| Crystal | System | Theory | Remark | Result |
|---|---|---|---|---|
| Fd-3m Ge_(1−x)Sn_x with x = 1.85% (8.1×10²⁰ substitutional Sn atoms per cm³) | periodically doped with neutral impurities, r2SCAN cell parameters from before doping, excluding SOC, CB edge read at the L point | HSE06 on r2SCAN geometries | not checked against measurements | shift of the valence band edge on doping (aligned at the host's cores) 0.030 eV; spectral weight kept by the valence band edge 99 %; share of the valence band edge on Sn 3.2 %; shift of the conduction band edge on doping (aligned at the host's cores) 0.024 eV; spectral weight kept by the conduction band edge 99 %; share of the conduction band edge on Sn 1.2 % |
| heavily doped InP (F-43m) with 3.12% substitution of In by Mg ([Mg] = 6.1×10²⁰ cm⁻³) | periodic impurity array (q = 0), undoped r2SCAN+rVV10 latt. params., w/o SOC | HSE06 on r2SCAN geometries | not checked against measurements | shift of the valence band edge on doping (aligned at the host's cores) 0.051 eV; spectral weight kept by the valence band edge 99 %; share of the valence band edge on Mg 0.3 %; shift of the conduction band edge on doping (aligned at the host's cores) 0.081 eV; spectral weight kept by the conduction band edge 98 %; share of the conduction band edge on Mg 0.2 % |
| InGaZnO4 (R3m) with Sn on 6.25% of the Zn sites (7.7×10²⁰ cm⁻³) | crystal with Ga and Zn in separate layers, periodic array of neutral dopants, at the undoped r2SCAN lattice, no spin-orbit coupling | TASK on r2SCAN geometries | not checked against measurements; its carriers just fill a band of the ordered array, and might be free in a random alloy | shift of the valence band edge on doping (aligned at the host's cores) -0.067 eV; spectral weight kept by the valence band edge 89 %; share of the valence band edge on Sn 0.1 %; shift of the conduction band edge on doping (aligned at the host's cores) -0.242 eV; spectral weight kept by the conduction band edge 93 %; share of the conduction band edge on Sn 5.2 % |
| R3m InGaZnO₄ with 11.1% of the In atoms replaced by Hf (1.4×10²¹ cm⁻³) | crystalline, Ga and Zn in distinct layers, ordered neutral dopants, lattice constants fixed at pristine r2SCAN values, dopant site symmetry m, SOC neglected | TASK on r2SCAN geometries | not checked against measurements; another form is close in energy, and other methods may prefer it | shift of the valence band edge on doping (aligned at the host's cores) 0.011 eV; spectral weight kept by the valence band edge 99 %; share of the valence band edge on Hf 0.0 %; shift of the conduction band edge on doping (aligned at the host's cores) 0.009 eV; spectral weight kept by the conduction band edge 99 %; share of the conduction band edge on Hf 1.1 % |
| GaN (P63mc) with Se on 2.78% of the N sites (1.2×10²¹ cm⁻³) | periodic array of neutral dopants, at the undoped r2SCAN lattice, no spin-orbit coupling | TASK on r2SCAN geometries | not checked against measurements | shift of the valence band edge on doping (aligned at the host's cores) -0.010 eV; spectral weight kept by the valence band edge 96 %; share of the valence band edge on Se 3.8 %; shift of the conduction band edge on doping (aligned at the host's cores) -0.062 eV; spectral weight kept by the conduction band edge 96 %; share of the conduction band edge on Se 0.7 % |
| InGaZnO4 (R3m) with Si on 25% of the Ga sites (3.1×10²¹ cm⁻³) | crystal with Ga and Zn in separate layers, periodic array of neutral dopants, at the undoped r2SCAN lattice, no spin-orbit coupling | LAK on r2SCAN geometries | not checked against measurements | shift of the valence band edge on doping (aligned at the host's cores) -0.133 eV; spectral weight kept by the valence band edge 95 %; share of the valence band edge on Si 0.1 %; shift of the conduction band edge on doping (aligned at the host's cores) -0.115 eV; spectral weight kept by the conduction band edge 97 %; share of the conduction band edge on Si 3.3 % |
| monoclinic β-Ga₂O₃ (C2/m) with 2.78% of the O atoms replaced by Cl (1.6×10²¹ cm⁻³) | charge-neutral periodic doping, site bonded to 3 gallium atoms (1 tetrahedral), cell fixed to the undoped r2SCAN lattice, dopant site symmetry m, no spin-orbit interaction | TASK on r2SCAN geometries | not checked against measurements | shift of the valence band edge on doping (aligned at the host's cores) -0.004 eV; spectral weight kept by the valence band edge 93 %; share of the valence band edge on Cl 2.5 %; shift of the conduction band edge on doping (aligned at the host's cores) -0.055 eV; spectral weight kept by the conduction band edge 97 %; share of the conduction band edge on Cl 1.1 % |
| heavily oxygen-doped GaAs (F-43m, 1.4×10²¹ dopant atoms/cm³ on 6.25% of the arsenic sites) | periodic charge-neutral doping, pristine r2SCAN lattice constants, SOC not included | TASK on r2SCAN geometries | not checked against measurements; its carriers are neither clearly free nor bound | shift of the valence band edge on doping (aligned at the host's cores) -0.155 eV; spectral weight kept by the valence band edge 85 %; share of the valence band edge on O 2.0 % |
| B-substituted Si₃Ge (P-4m2, 12.5% of the Ge sublattice, dopant concentration 1.5×10²¹ cm⁻³) | ordered alloy phase, periodic dopants in the neutral charge state, undoped r2SCAN lattice vectors, spin-orbit effects omitted | TASK on r2SCAN geometries | not checked against measurements | shift of the valence band edge on doping (aligned at the host's cores) 0.134 eV; spectral weight kept by the valence band edge 98 %; share of the valence band edge on B 3.8 %; shift of the conduction band edge on doping (aligned at the host's cores) 0.140 eV; spectral weight kept by the conduction band edge 85 %; share of the conduction band edge on B 1.1 % |
| heavily doped InP (F-43m) with 3.7% substitution of P by C ([C] = 7.3×10²⁰ cm⁻³) | periodic impurity array (q = 0), undoped r2SCAN+rVV10 latt. params., w/o SOC | r²SCAN | not checked against measurements | shift of the valence band edge on doping (aligned at the host's cores) 0.049 eV; spectral weight kept by the valence band edge 99 %; share of the valence band edge on C 3.2 %; shift of the conduction band edge on doping (aligned at the host's cores) -0.097 eV; spectral weight kept by the conduction band edge 93 %; share of the conduction band edge on C 3.7 % |
| R3m InGaZnO₄ with 11.1% of the Ga atoms replaced by Ce (1.4×10²¹ cm⁻³) | crystal with separate Ga and Zn layers, neutral dopants in a periodic supercell, undoped r2SCAN lattice parameters, without SOC | HSE06 on r2SCAN geometries | not checked against measurements | shift of the valence band edge on doping (aligned at the host's cores) 0.023 eV; spectral weight kept by the valence band edge 92 %; share of the valence band edge on Ce 0.3 %; spin splitting of the valence band edge (minority minus majority) 0.003 eV |
| substitutional Si_(1−x)N_x (Fd-3m, x = 3.12%, [N] = 1.5×10²¹ cm⁻³) | ordered doping, neutral 3m-symmetry centers, lattice parameters constrained to undoped r2SCAN values, excluding spin-orbit coupling | TASK on r2SCAN geometries | not checked against measurements; another form is close in energy, and other methods may prefer it | shift of the valence band edge on doping (aligned at the host's cores) -0.073 eV; spectral weight kept by the valence band edge 80 %; share of the valence band edge on N 3.5 %; spin splitting of the valence band edge (minority minus majority) -0.034 eV; shift of the conduction band edge on doping (aligned at the host's cores) -0.022 eV; spectral weight kept by the conduction band edge 52 % |
| 2H-WSe2 (P63/mmc) with P on 6.25% of the Se sites (2.0×10²¹ cm⁻³) | bulk layered crystal, periodic array of neutral dopants, at the undoped r2SCAN+rVV10 lattice, no spin-orbit coupling | HSE06 on r2SCAN+rVV10 geometries | not checked against measurements | shift of the valence band edge on doping (aligned at the host's cores) 0.478 eV; spectral weight kept by the valence band edge 74 %; share of the valence band edge on P 15 %; shift of the conduction band edge on doping (aligned at the host's cores) 0.083 eV; spectral weight kept by the conduction band edge 96 %; share of the conduction band edge on P 0.9 % |
| ZnO (P63mc) with Ca on 6.25% of the Zn sites (2.6×10²¹ cm⁻³) | periodic array of neutral dopants, at the undoped r2SCAN lattice, no spin-orbit coupling | HSE06 on r2SCAN geometries | not checked against measurements | shift of the valence band edge on doping (aligned at the host's cores) -0.016 eV; spectral weight kept by the valence band edge 90 %; share of the valence band edge on Ca 0.4 %; shift of the conduction band edge on doping (aligned at the host's cores) 0.149 eV; spectral weight kept by the conduction band edge 93 %; share of the conduction band edge on Ca 1.1 % |
| heavily cadmium-doped GaAs (F-43m, 1.4×10²¹ dopant atoms/cm³ on 6.25% of the gallium sites) | periodic charge-neutral doping, pristine r2SCAN lattice constants, SOC not included | LAK on r2SCAN geometries | not checked against measurements | shift of the valence band edge on doping (aligned at the host's cores) 0.189 eV; spectral weight kept by the valence band edge 91 %; share of the valence band edge on Cd 4.7 %; shift of the conduction band edge on doping (aligned at the host's cores) 0.119 eV; spectral weight kept by the conduction band edge 93 %; share of the conduction band edge on Cd 0.9 % |
| SnO₂ (P42/mnm) doped on the Sn site at an atomic ratio As/(As+Sn) of 6.25% (1.7×10²¹ cm⁻³) | periodic charge-neutral doping, pristine r2SCAN lattice constants, SOC not included | r²SCAN | not checked against measurements | shift of the valence band edge on doping (aligned at the host's cores) 0.008 eV; spectral weight kept by the valence band edge 99 %; share of the valence band edge on As 0.0 %; shift of the conduction band edge on doping (aligned at the host's cores) -0.494 eV; spectral weight kept by the conduction band edge 87 %; share of the conduction band edge on As 9.3 % |
| heavily doped SiGe (F-43m) with 1.56% substitution of Si by N ([N] = 3.7×10²⁰ cm⁻³) | ordered alloy phase, periodic dopants in the neutral charge state, undoped r2SCAN lattice vectors, spin-orbit effects omitted | LAK on r2SCAN geometries | not checked against measurements | shift of the valence band edge on doping (aligned at the host's cores) -0.024 eV; spectral weight kept by the valence band edge 97 %; share of the valence band edge on N 0.8 %; shift of the conduction band edge on doping (aligned at the host's cores) 0.020 eV; spectral weight kept by the conduction band edge 83 %; share of the conduction band edge on N 1.6 % |
| heavily doped SiGe (F-43m) with 1.56% substitution of Ge by Ga ([Ga] = 3.7×10²⁰ cm⁻³) | ordered alloy phase, periodic dopants in the neutral charge state, undoped r2SCAN lattice vectors, spin-orbit effects omitted | r²SCAN | not checked against measurements | shift of the valence band edge on doping (aligned at the host's cores) 0.063 eV; spectral weight kept by the valence band edge 97 %; share of the valence band edge on Ga 2.4 %; shift of the conduction band edge on doping (aligned at the host's cores) 0.028 eV; spectral weight kept by the conduction band edge 99 %; share of the conduction band edge on Ga 0.4 % |
| heavily carbon-doped InAs (F-43m, 1.1×10²¹ dopant atoms/cm³ on 6.25% of the arsenic sites) | periodic impurity array (q = 0), undoped r2SCAN+rVV10 latt. params., w/o SOC | TASK on r2SCAN geometries | not checked against measurements | shift of the valence band edge on doping (aligned at the host's cores) 0.058 eV; spectral weight kept by the valence band edge 97 %; share of the valence band edge on C 4.2 %; shift of the conduction band edge on doping (aligned at the host's cores) -0.134 eV; spectral weight kept by the conduction band edge 96 %; share of the conduction band edge on C 4.7 % |
| monoclinic β-Ga₂O₃ (C2/m) with 2.78% of the O atoms replaced by Se (1.6×10²¹ cm⁻³) | periodic array of neutral dopants, site beside 3 Ga (1 of them tetrahedral), at the undoped r2SCAN lattice, no spin-orbit coupling | HSE06 on r2SCAN geometries | not checked against measurements | shift of the valence band edge on doping (aligned at the host's cores) -0.112 eV; spectral weight kept by the valence band edge 77 %; share of the valence band edge on Se 1.3 %; shift of the conduction band edge on doping (aligned at the host's cores) 0.132 eV; spectral weight kept by the conduction band edge 96 %; share of the conduction band edge on Se 1.8 % |
| 2H-MoTe₂:Nb (P63/mmc, [Nb] = 4.1×10²⁰ cm⁻³, 3.12% of Mo sites) | layered bulk crystal, periodic neutral dopants, pristine r2SCAN+rVV10 cell, no SOC | r2SCAN on r2SCAN+rVV10 geometries | not checked against measurements | shift of the valence band edge on doping (aligned at the host's cores) 0.037 eV; spectral weight kept by the valence band edge 97 %; share of the valence band edge on Nb 2.7 %; shift of the conduction band edge on doping (aligned at the host's cores) 0.020 eV; spectral weight kept by the conduction band edge 99 %; share of the conduction band edge on Nb 0.9 % |
| Fd-3m Si_(1−x)B_x with x = 1.85% (9.2×10²⁰ substitutional B atoms per cm³) | periodic charge-neutral doping, pristine r2SCAN lattice constants, SOC not included | TASK on r2SCAN geometries | not checked against measurements | shift of the valence band edge on doping (aligned at the host's cores) 0.104 eV; spectral weight kept by the valence band edge 99 %; share of the valence band edge on B 2.6 %; shift of the conduction band edge on doping (aligned at the host's cores) 0.084 eV; spectral weight kept by the conduction band edge 99 %; share of the conduction band edge on B 0.7 % |
| P-doped 4H-SiC (P6₃mc, 0.781% of Si sites substituted, 3.8×10²⁰ cm⁻³) | periodically repeated neutral dopants, k site coordinated by 4 C, r2SCAN lattice constants of the pristine host, site symmetry 3m, no SOC | r²SCAN | not checked against measurements; another form is close in energy, and other methods may prefer it | shift of the valence band edge on doping (aligned at the host's cores) -0.012 eV; spectral weight kept by the valence band edge 99 %; share of the valence band edge on P 0.1 %; shift of the conduction band edge on doping (aligned at the host's cores) -0.030 eV; spectral weight kept by the conduction band edge 96 %; share of the conduction band edge on P 1.7 % |
| 3C-SiC (F-43m) with In on 6.25% of the Si sites (3.0×10²¹ cm⁻³) | periodic array of neutral dopants, at the undoped r2SCAN lattice, no spin-orbit coupling | r²SCAN | not checked against measurements | shift of the valence band edge on doping (aligned at the host's cores) 0.250 eV; spectral weight kept by the valence band edge 68 %; share of the valence band edge on In 9.9 %; shift of the conduction band edge on doping (aligned at the host's cores) 0.215 eV; spectral weight kept by the conduction band edge 92 %; share of the conduction band edge on In 6.5 % |